We ran G0W0@ωB97X-D3(BJ)//ωB97X-D3(BJ) on gaseous La(NH2)(OiPr)2 (name: amidodiisopropoxolanthanum) (remark: not checked against measurements) and found that its ionization energy of occupied level 13, counted from the highest, degenerate levels grouped is 18.4 eV, its ionization energy of occupied level 14, counted from the highest, degenerate levels grouped is 18.6 eV, its ionization energy of occupied level 15, counted from the highest, degenerate levels grouped is 22.1 eV, its ionization energy of occupied level 16, counted from the highest, degenerate levels grouped is 23.2 eV, its ionization energy of occupied level 17, counted from the highest, degenerate levels grouped is 23.4 eV and its ionization energy of occupied level 18, counted from the highest, degenerate levels grouped is 23.9 eV.

When an In atom (with a share of the trapped electrons; neighbours O at 2.10, 2.12, 2.26 and 2.57 Å; nearest metal Ga at 2.72 Å; 1.48 Å from the defect) at an O vacancy with one H 3.3 Å away (charge -1; as H on metal; the missing O was bonded to 2 Ga and 1 Zn; the metals nearest to the vacant site are In at 1.5 Å, Ga at 1.8 Å, Zn at 2.1 Å, In at 3.2 Å and Ga at 3.3 Å) in amorphous phase of In-Ga-Zn-O with 1:2:1 cation stoichiometry is calculated with r2SCAN ΔSCF (remark: not checked against measurements; a learned potential made the glass; metals trap two of the electrons, and in HSE06 such forms are almost never as stable as charge +1; without the cell's charged background, about 0.2 eV higher per unit of positive charge), the core-electron binding energy shift ΔCEBE of In 3d from the In mean in the defect-free film is -0.55 eV.

When F on O's site next to P on Si's site in ZrSiO4 [I41/amd] (charge +1, spin 1/2, about Cs symmetry, nucleus: F with 2 Zr at 2.09 to 2.23 Å and 1 O at 2.40 Å, part of the defect, 2.65 Å from the atom with the most spin) is calculated with DD-PBE0 on HSE06 geometries (remark: this charge is never the stable one), the isotropic ¹⁹F hyperfine coupling constant is -0.19 MHz, the ¹⁹F dipolar hyperfine coupling T (A∥ = A$_{iso}$ + 2T) is 2.26 MHz and the Voronoi atomic spin population ρ is 0.000 electrons.

When the reaction H* → H(g) (desorption of a radical) at a surface In atom on otherwise unpassivated InSb(110) surface (next to an unterminated Sb atom, 1.80 nm² supercell) is calculated with r2SCAN+rVV10, the d(In–H) before cleavage is 1.74 Å.

When the H$_\text{i}$–Na$_\text{Sr}$ complex in tetragonal SrTiO$_3$ [I4/mcm] (charge state 0, C1 symmetry, close to Cs) is calculated with RPBE at r2SCAN's lattice (remark: the perfect host has unstable modes in r2SCAN), the length of the defect's H-O bond is 0.969 Å and the H···O distance from the defect H atom to the nearest acceptor it points toward is 2.217 Å.

When the complexation equilibrium [Cd(C$_3$H$_2$O$_4$)(H$_2$O)$_6$](aq) + C$_3$H$_2$O$_4$²⁻(aq) ⇌ [Cd(C$_3$H$_2$O$_4$)$_2$(H$_2$O)$_3$]²⁻(aq) + 3 H$_2$O (ligand, in any protonation state: malonate) is calculated with r2SCAN-D4/SMD//B3LYP-D4 with 12 explicit outer waters (remark: the same calculation in ωB97M-V/SMD missed its lab check; the method's mean absolute error on like measurements is 2.9 log units; a structure keeps a stray imaginary mode), the log10 of the association constant at 25 °C is 0.4.

When wurtzite AlN co-doped with Ca (8.33% of cation sites) and Hf (8.33% of cation sites) (Al$_{40}$Ca$_4$Hf$_4$N$_{48}$ SQS (one configuration), (0001) film strained biaxially by +1%, homogeneous +P to -P or reverse switching through the layered hexagonal structure) is calculated with HSE06 on r2SCAN+rVV10 geometries, the theoretical E$_g$ (at the transition state) is 2.91 eV.

When Hg on Ga's site in wurtzite GaN [P63mc] (charge +1, spin 1, about Cs symmetry, nucleus: Ga with 4 N at 1.93 to 1.94 Å, 1.94 Å from the atom with the most spin, mean of 2 alike) is calculated with HSE06 (remark: the isotropic part lacks core polarization), the isotropic hf interaction constant a of ⁶⁹Ga is -45.1 MHz and the anisotropic part (A∥ − a$_{iso}$)/2 of the ⁶⁹Ga hyperfine interaction is 0.69 MHz.

We ran LAK on r2SCAN geometries on a Ga atom (with a share of the trapped electrons; neighbours O at 1.90, 1.93 and 2.05 Å; nearest metal Ga at 2.49 Å; 1.74 Å from the defect) at an O vacancy (charge 0; the missing O was bonded to 3 Ga; nearest metals Ga at 1.5 Å, Ga at 1.7 Å, Ga at 2.4 Å, Ga at 3.1 Å and Ga at 3.4 Å) in amorphous Ga-Zn-O with Ga:Zn = 5:1 (remark: such values missed their lab check; a learned potential made the glass) and found that its nuclear quadrupole coupling constant C_Q of ⁷¹Ga is -37.0 MHz and its η$_Q$ is 0.52.

We ran rev-vdW-DF2 on C2 on Rh(111) with 3.0 preadsorbed CHC per nm² (slab cell with a surface area of 1.01 nm²) and found that its shortest C–Rh bond length between adsorbate and surface is 1.99 Å and its intramolecular C–C bond length of the adsorbed species is 1.37 Å.

When a free-standing (110) slab, 1.14 nm thick, of Cu [Fm-3m] (9 atomic layers thick, top surface covered by an ordered oxygen overlayer at 5.5 atoms nm⁻², T = 300 K, current ∥ [1-10], from atomic-sphere projections) is calculated with r2SCAN, the relative contribution of atomic layer 6 from the top to the ballistic conductance is 11.5 %, the relative contribution of atomic layer 7 from the top to the ballistic conductance is 11.3 %, the relative contribution of atomic layer 8 from the top to the ballistic conductance is 11.5 % and the relative contribution of atomic layer 9 from the top to the ballistic conductance is 10.2 %.

When the gas-phase dissociative electron attachment e⁻ + MoO2(NH2)(iPr-amd) → MoO2(iPr-amd) + NH2⁻ (iPr-amd: N,N'-diisopropylacetamidinato) is calculated with B2GP-PLYP-D3(BJ)//ωB97X-D3(BJ) (remark: not checked against measurements), the thermochemical threshold E$_{th}$(0 K) is 2.29 eV.

When the O$_\text{P}$–Cd$_\text{In}$ complex in InP (lowest formation energy configuration for each q) is calculated with DD-r2SCAN, the defect relaxation volume for q = 0 is -15.2 Å3, the dE_f/dε for biaxial strain in the (001) plane, tension positive, q = 0 is 61 meV/%, the rate of change of the formation energy with uniaxial-stress tensile strain along [110], q = 0, lowest value over orientations is 14 meV/% and the strain derivative of the defect formation energy for uniaxial stress along [110] (tensile strain positive), charge state 0, maximum over defect orientations is 47 meV/%.

We ran r2SCAN+rVV10 on the reaction As-Se + H2 → As-H + H-Se of one molecule with one As-Se bond in amorphous phase of As$_2$Se$_3$ (a single typical 2.42 Å bond between the attacked As (bound to 3 Se) and the leaving Se (bound to 2 As, bond angle 91°)) (remark: a learned potential made the glass) and found that its theoretical E$_{LUMO}$ − E$_{HOMO}$ at Γ for the starting cell without the molecule is 1.53 eV and its theoretical E$_g$(Γ) of the cell in the reactant complex is 1.52 eV.

When an In atom (bonded to 5 O; 3.00 Å from the defect) at interstitial H (charge -1; as H on metal; nearest metals In at 1.8 Å, In at 3.0 Å, Ga at 3.1 Å, Ga at 3.2 Å and Ga at 3.2 Å) in amorphous phase of In-Ga-Zn-O with 1:4:1 cation stoichiometry is calculated with LAK on r2SCAN geometries (remark: such values missed their lab check, which had only other elements; a learned potential made the glass; usually not the lowest form at this charge; includes a lasting rearrangement of the glass), the ¹¹⁵In NMR quadrupolar coupling parameter C_Q is 291 MHz.

When gaseous Mo(CO)5(PMe3) (name: pentacarbonyl(trimethylphosphine)molybdenum) is calculated with binary-encounter-Bethe (BEB) theory on G0W0 levels//ωB97X-D3(BJ) (remark: not checked against measurements), the σ$_{max}$ (total electron-impact ionization) is 34.8 Å² and the energy of the electron-impact ionisation cross-section maximum is 79 eV.

When atomic O on the Si-terminated MnP-type RhSi(011) surface (axes b < a < c, the most weakly bound atom of an adsorbed layer of 5.1 O atoms/nm² (4 per cell), with the others left on the surface, most stable site) is calculated with rev-vdW-DF2 (remark: metastable, as a structure with a displaced host atom lies lower), the maximum host-atom displacement induced by all O atoms in the cell is 1.18 Å and the substrate distortion energy E$_{dist}$ per cell from all oxygen atoms combined is 3.12 eV.

We ran r2SCAN+rVV10 on the etch step (*Ge)GeF3 + F2(g) → *GeF + GeF4(g) (F2 breaking the last Ge-Ge back bond; once the site has reacted with 2 F2) on dimerized Ge(100)-(2×1) with one terminal Ge-F bond per dimer atom (A$_{cell}$ = 1.28 nm²) (remark: its k-points omit Γ, so the gap may be too wide; may include the relief of strain in an etched pit) and found that its E$_{HOMO}$ − E$_{vac}$ of the slab (after the step, any gaseous product desorbed) is -7.35 eV and its lowest unoccupied energy level of the slab relative to vacuum after the reaction step and removal of any gaseous product is -5.92 eV.

When MoS$_2$, 5 layers, stacking sequence AbA/BcB/CaC/AcA/BaB (sites labeled bottom to top, uppercase for anions and lowercase for cations) is calculated with rev-vdW-DF2 (remark: not checked against measurements; this method probably binds layers somewhat too strongly), the interlayer adhesion energy per interface is 22.69 meV Å⁻².

We ran RPBE on r2SCAN geometries on the point defect Ir$_\text{Al}$ in NiAl [Pm-3m] (remark: not checked against measurements) and found that its solution energy of Ir relative to bulk Ir and bulk Al is 1.37 eV.

We ran HSE06 on C on O's site next to Y on Al's site in alpha-Al2O3 [R-3c] (in its lowest form at each charge) (remark: not checked against measurements) and found that its defect relaxation volume for q = 0 is 18.1 Å3.

When polar orthorhombic (Pca21) HfO2 with Sr on 3.12% of the cation sites and Ta on 6.25% of the cation sites (stress-free, one quasi-random Hf29Ta2SrO64 cell, uniform polarization reversal with the polar and spacer layers swapping roles) is calculated with r2SCAN+rVV10 (remark: another path to the same state is lower), the volume per cation site (TS) is 35.37 Å3 and the theoretical E$_g$ (at the transition state) is 4.61 eV.

When Hf on Al's site next to Sc on Al's site in wurtzite AlN [P63mc] (charge +1, atom: N with 2 Al at 1.88 to 1.89 Å, 1 Hf at 2.01 Å and 1 Sc at 2.10 Å, 2.0 Å from the defect) is calculated with r2SCAN, the ground-state Bader charge of N is -2.04 e and the N Bader charge variation ΔQ with respect to the perfect lattice is 0.36 e.

We ran PBEsol on r2SCAN geometries on iron diffusing interstitially in NiSi$_2$ [Fm-3m] (remark: not checked against measurements) and found that its E$_m$ (3D) is 3.71 eV, its dissolution energy of Fe at the rate-limiting saddle point (reference: bulk iron) is 3.51 eV, its relative energy of the true interstitial configuration, referenced to the most stable configuration with the atom on a host site is 0.36 eV and its migration barrier for purely interstitial diffusion, without occupying a host lattice site is 4.03 eV.

We ran r2SCAN+rVV10 on the reaction Cd* + F* + HBr(g) → CdBr* + HF(g) at a top Cd atom (originally bonded to 7 F) on CdF2(111) (1.50 nm² cell) (remark: not checked against measurements) and found that its reaction energy of the ligand's uptake is -1.03 eV.

When the reaction acac* + NH3* → Hacac* + NH2* on Ir(100) (Hacac: acetylacetone (enol), acac: acetylacetonate) is calculated with r2SCAN+rVV10//rev-vdW-DF2 (remark: not checked against measurements), the energy change of the surface reaction, each species adsorbed on its own is -0.27 eV.

We ran r2SCAN ΔSCF on a Zn atom (neighbours O at 1.98, 1.98 and 2.00 Å; H at 1.69 Å; nearest metal Zn at 2.92 Å; 1.69 Å from the defect) at an O vacancy holding two H (charge +2; as one H on metal and a hydroxyl; the missing O was bonded to 2 In and 2 Zn; nearest metals Zn at 1.9 Å, Zn at 1.9 Å, In at 2.6 Å, In at 2.9 Å and Zn at 3.3 Å) in amorphous In-Zn oxide (In:Zn = 1:5) (remark: not checked against measurements; a learned potential made the glass; without the cell's charged background, about 0.2 eV higher per unit of positive charge) and found that its core-electron binding energy shift ΔCEBE of Zn 2p from the Zn mean in the defect-free film is 0.14 eV.

We ran RPBE//rev-vdW-DF2 on the surface dissociation step SiFI* + * → SiF* + I* on Co/Si-terminated CoSi$_2$(110) (remark: not checked against measurements) and found that its energy change of the surface reaction, each species adsorbed on its own is -0.61 eV.

We ran r2SCAN+rVV10 on the reaction Si-C + H2 → Si-H + H-C of one molecule with one Si-C bond in hydrogenated a-SiCN containing 21 atom % H (Si$_{46}$N$_{32}$C$_{26}$H$_{28}$ supercell) (at one 1.9 Å bond picked as typical, with the attacked Si bonded to 3 N and 1 C, and the leaving C to 1 H and 3 Si at angles of 87°, 123° and 136° to the bond) (remark: not checked against measurements; the glass is a bond-switching model; this glass's gap and easiest reactions may be those of defects) and found that its reactant complex energy with respect to the isolated molecule and the empty glass is 0.14 eV.

When Co on Nb's site in NbSi2 [P6222] is calculated with r2SCAN (remark: not checked against measurements), the solution energy of Co relative to bulk Co and bulk Nb is 2.53 eV.

When a C atom (in C2H5Zn; bonded to 2 H, C and Zn) of the adsorbed product of the step ZnEt2 → ZnEt* + Et* on clean (100) surface of TiN (θ = 0.86 nm⁻²) is calculated with r2SCAN+rVV10 (remark: the product may have lower forms), the C–H bond length is 1.10 Å, the C–C bond length is 1.53 Å, the C–Zn bond length is 2.02 Å and the vertical distance above the highest heavy atom of the adsorbate-free surface is 2.7 Å.

We ran r2SCAN on an O atom (bonded to 2 In and 2 Zn; 2.78 Å from the defect) at an O vacancy holding two H (charge 0; as two H on metals; the missing O was bonded to 1 In and 3 Zn; nearest metals In at 2.0 Å, Zn at 2.1 Å, Zn at 2.1 Å, Zn at 2.3 Å and In at 3.3 Å) in amorphous In-Zn-O with In:Zn = 1:3 (remark: not checked against measurements; a learned potential made the glass; with the core hole its sign may differ) and found that its initial-state chemical shift of the O 1s binding energy from its mean in the defect-free film is 0.25 eV and its O 1s BE shift (initial state only, same atom, defective minus pristine) is 0.09 eV.